DFT results

[PET-OMat-S (machine-learned potential)] CaZn [R-3m]: formation energy = -0.2 eV per atom